First-principles data

According to r2SCAN+U+rVV10, Li₄Co₃Sb₅O₁₆ (Cm) has an average volume per atom of 11.9 Å³ per atom. At the r2SCAN+rVV10 level, PdTeI₂ (P2₁/m) shows a ΔHf of -0.27 eV/atom. According to DFT (r2SCAN), Na5Pd2Tl5 (R-3m) has an average volume per atom of 23.9 Å³ per atom. According to r2SCAN, for the best-conducting or the mean polarisation, ZrTiCo (Pnma) (remark: above a zero of ε1 at 0.59 eV that is too damped to count) has a ħω_p of the lowest plasmon (most conductive polarisation or polarisation average) of 15.39 eV.